Computed values

| compound | space group | theory | fraction of the slab functional's band gap retained at the surface [%] |
|---|---|---|---|
| lithium selenoindate | R-3m, rhombohedral | derived from a search for surface states (r2SCAN+rVV10) | 100 |
| HgAl2S4 | I-4, tetragonal | derived from a search for surface states (r2SCAN) | 68 |